Task: estimate the r2SCAN+rVV10//rev-vdW-DF2 result for Mo(CH₂CHCHCH₂)₃ adsorbed on CO-precovered Mo(110) with 9.1 CO per nm² (in-plane cell area 1.75 nm²) (remark: the same calculation in rev-vdW-DF2 missed its lab check on clean surfaces; the program warned about an electronic state; includes a transfer of charge that depends on the cell, and is probably overstated).
Answer: adsorbate binding energy (negative = attractive) -1.25 eV